{"formula": "Sr3Zr3In2C2", "sg": "#115", "xc": "rev-vdW-DF2", "formation enthalpy [eV per atom]": -0.09}
{"formula": "MgZr11Si8", "sg": "P4/m", "xc": "optB88-vdW", "remark": "doubtful: it includes the strain energy of another functional's geometry", "formation enthalpy [eV per atom]": -0.78}
{"formula": "Mg2CdCaS4", "sg": "#8", "xc": "r2SCAN", "remark": "doubtful: it includes the strain energy of another functional's geometry", "formation enthalpy [eV per atom]": -1.53}
{"formula": "TaWNbP3", "sg": "#8", "xc": "r2SCAN", "formation enthalpy [eV per atom]": -0.85}
{"formula": "MgTiTa2O8", "sg": "#3", "xc": "PBE", "remark": "doubtful: it includes the strain energy of another functional's geometry", "formation enthalpy [eV per atom]": -2.91}
{"formula": "CdPbO2", "sg": "#99", "xc": "rSCAN", "remark": "doubtful: it includes the strain energy of another functional's geometry", "formation enthalpy [eV per atom]": -1.09}
{"formula": "ordered SnS1.5Se0.25Te0.25", "sg": "#156", "xc": "MACE-MPA-0 (machine-learned potential)", "remark": "doubtful: it includes the strain energy of another functional's geometry", "formation enthalpy [eV per atom]": -0.07}
{"formula": "ordered Ba0.5Sr0.5Bi2O6", "sg": "#10", "xc": "MACE-MPA-0+D3(BJ) (machine-learned potential)", "formation enthalpy [eV per atom]": -1.59}